Computed values

Si(111), with one H on each top Si atom, etch step (*Si)GeH3 + H2O(g) → *SiH + GeH3(OH)(g) (H2O breaking the last Ge-Si back bond), 1.15 nm² cell | r2SCAN+rVV10 | out-of-plane dipole change per cell at the transition state (relative to the surface before reaction, positive outwards) 0.48 e Å | Hirshfeld atomic charge q(Si) of the reacting atom at the TS -0.08 e | Hirshfeld atomic charge q(Ge) of the reacting atom at the TS 0.35 e | Hirshfeld atomic charge q(O) of the reacting atom at the TS -0.16 e | Hirshfeld atomic charge q(H) of the reacting atom at the TS 0.09 e | change in supercell dipole along the outward surface normal, from the pre-reaction surface to the post-reaction surface free of gaseous products 0.00 e Å
α-quartz SiO2(0001) at a coverage of 9.7 F nm⁻², etch step (*O)SiF3 + HF(g) + H2O(g) → *OH + H2O(g) + SiF4(g) (HF breaking the last Si-O back bond, with H2O as the proton's relay; once the site has reacted with 1 HF), 1.44 nm² cell | r2SCAN+rVV10 (remark: the saddle covers only a later part of the step) | out-of-plane dipole change per cell at the transition state (relative to the surface before reaction, positive outwards) 0.20 e Å